DFT results

With DD-r2SCANH, we obtain for CsMgInBr2Cl4 (C2) a calculated minimum direct band gap of 6.749 eV.
Calculations on Sc4NbV3Si4 (I-42m) with BEEF-vdW (remark: doubtful: the cell isn't fully relaxed) yield a magnetic moment per atom of 0.17 Bohr magnetons per atom.
Calculations on GeSi2C2Sn (I-4m2) with DFT-LDA yield a softest optical mode frequency at q = 0 (negative if unstable) of 119.4 cm-1.
Calculations on MgPb3O4 (P-43m) with HSE06 hybrid DFT yield a formation energy of -1.14 eV/atom.
With PET-OMat-S (machine-learned potential), we obtain for LiYAuGa (F-43m) a mean atomic volume of 19.9 Å^3/atom.
Calculations on CaAuAs (P-6m2) with HSE06 hybrid DFT yield a D(E) averaged from about 0.2 eV below to about 0.2 eV above EF of 0.198 states/eV per atom, a ⟨vF⟩ of 4.956 10⁵ m/s, a Hill-averaged shear modulus GH of 26.82 GPa, a Young's modulus E in the Hill approximation of 70.78 GPa, an elastic stiffness c11 of 139.8 GPa and an elastic stiffness c12 of 83.34 GPa.
Calculations on SrH2PbO2BrCl (Cm) ([100] axis strained uniaxially by +2%) with DFT (PBEsol) (remark: without LO-TO splitting) yield a highest Γ-point phonon frequency of 3611 cm-1.
With DFT-LDA, we obtain for Rh3Sn (P63/mmc) a D(E) averaged from about 0.2 eV below to about 0.2 eV above EF of 0.848 states/eV per atom.
Calculations on MoNi5 (P-1) with r2SCAN meta-GGA yield a D(E) averaged from about 0.4 eV below to about 0.4 eV above EF of 0.998 states/eV per atom and a maximum zone-centre phonon frequency ω_max of the modelled cell of 287.9 cm-1.
Calculations on RbLi2AsBr6 (R-3) with SCAN+rVV10 yield a formation energy of -1.46 eV/atom.
With r2SCAN meta-GGA, we obtain for Sr2Sc2O5 (C2/m) (at 2.5 GPa) a distance from strontium to the furthest atom in its first coordination sphere of 2.664 Å and a (V − V0)/V0 of -6.822 %.
Calculations on ZrCuAl2 (Cmcm) with r2SCAN meta-GGA yield a formation energy of -0.45 eV/atom.
With rVV10, we obtain for Ta2MoSe4Te2 (P3m1) ([11-20] axis strained uniaxially by -3.6%) a D(E) averaged from about 0.2 eV below to about 0.2 eV above EF of 0.627 states/eV per atom, a strain energy of 12.10 meV/atom and a σ_uniaxial (tensile > 0) of -4.527 GPa.
Calculations on Ag4Al3 (Immm) with r2SCAN meta-GGA yield a cell parameter a of 2.976 Å, a b-axis lattice constant of 3.921 Å, a unit-cell parameter c of 19.62 Å, a mass density of 7.436 g/cm^3, a mean NN distance of 2.751 Å and a shortest center-to-vertex distance in the Ag coordination polyhedron of 2.717 Å.
Calculations on Ag3Al5 (Cmm2) with PET-MAD-S 1.6 (machine-learned potential) yield a Hill-averaged shear modulus GH of 27.37 GPa, a Young's modulus E in the Hill approximation of 74.79 GPa, a Poisson's ratio νH in the Hill approximation of 0.366, a longitudinal wave velocity of the polycrystalline aggregate of 4.719 km/s, a polycrystalline shear wave velocity of 2.167 km/s and a ΘD (elastic) of 286.6 K.
With r2SCAN meta-GGA, we obtain for Ga3AlP4 (P-4m2) (using the Ga3AlAs4 cell parameters) a mean NN distance of 2.454 Å and a mean bond length between the P site and its 4 nearest neighbours of 2.455 Å.
Calculations on Na2AlGaS4 (I-4) with r2SCAN+rVV10 yield a mean atomic volume of 22.1 Å^3/atom.
With r2SCAN meta-GGA, we obtain for GeSi3 (Cc) (+1.5% uniaxial strain along [100]) a distance from silicon to the furthest atom in its first coordination sphere of 2.455 Å and a mean transverse normal strain of -0.261 %.
With rSCAN, we obtain for RhCu7 (Fm-3m) (remark: doubtful: it includes the strain energy of another functional's geometry) a formation energy of 0.00 eV/atom.
With r2SCAN meta-GGA, we obtain for BeZnCd4S6 (Cm) a mean high-frequency relative permittivity of 5.388 and a n∞ (orientational average) of 2.321.
Calculations on Ta2MoCO2 (Pm) with r2SCAN meta-GGA yield a mean atomic volume of 11.7 Å^3/atom.
With MACE-MPA-0 (machine-learned potential), we obtain for Ta2VC2Si (I4mm) an elastic stiffness c44 of 59.74 GPa, a Poisson's ratio νH in the Hill approximation of 0.324, a longitudinal wave velocity of the polycrystalline aggregate of 5.772 km/s, a polycrystalline shear wave velocity of 2.948 km/s and a ΘD (elastic) of 418.1 K.
Calculations on SrYAg2 (P4/mmm) with DFT (PBEsol) yield a formation energy of -0.29 eV/atom.
Calculations on LaCuAl3 (I4mm) (using the LaAuAl3 cell parameters) with HSE06 hybrid DFT yield a D(E) averaged from about 0.2 eV below to about 0.2 eV above EF of 0.237 states/eV per atom.
Calculations on W4S5Se3 (P3m1) (external pressure of 1.5 GPa) with rVV10 yield a mean atomic volume of 19.0 Å^3/atom.
Calculations on NbVMo4 (Cmmm) with BEEF-vdW yield a calculated VBM–CBM gap of 0.00 eV.
Calculations on YMg3Pt4Sb4 (P-43m) with PET-OMAD-S (machine-learned potential) yield a polycrystalline shear wave velocity of 1.930 km/s and a ΘD (elastic) of 232.5 K.
Calculations on GeSi11 (P3m1) with TPSS (remark: doubtful: it includes the strain energy of another functional's geometry) yield a formation energy of 0.02 eV/atom.
Calculations on Ag2CdSe4 (I41/a) with rMS-RPBEl yield a formation energy of 0.01 eV/atom.
Calculations on YNi2GeSb (I4mm) with HSE06 hybrid DFT yield a softest optical mode frequency at q = 0 (negative if unstable) of 51.21 cm-1.
Calculations on In2TeMoO8 (Cmmm) with DFT (PBEsol) yield a mean atomic volume of 12.5 Å^3/atom.
With r2SCAN meta-GGA, we obtain for CrB-type YSi (Cmcm) ([010] axis strained uniaxially by -1.5%) a mean atomic volume of 21.5 Å^3/atom.